Simulation summary

HSE06 hybrid DFT predicts that cubic InPd3 (Pm-3m) has a volume of 16.0 Å³ per atom. r2SCAN meta-GGA predicts that orthorhombic Sn2Ni2La2SiGe (Amm2) (SL with (m, n) = (1, 1)) has a volume of 21.2 Å³ per atom. r2SCAN meta-GGA gives tetragonal Zn2SeS (P-4m2) (SL with (m, n) = (1, 1)) a volume of 21.1 Å³ per atom. DFT (PBEsol) predicts that WBC (P2/c) (2 + 2 superlattice) has a volume of 8.9 Å³ per atom. DFT (PBEsol) gives PtMn2Ni2 (P4/m) (1 + 1 superlattice) a volume of 12.4 Å³ per atom. r2SCAN meta-GGA predicts that Ti2TaNbBi2 (P4mm) (1 + 1 superlattice) has a volume of 19.7 Å³ per atom. r2SCAN meta-GGA gives GaTi2C MAX phase a volume of 13.6 Å³ per atom. DFT (PBEsol) gives Ta4AuGa (I422) a volume of 17.2 Å³ per atom.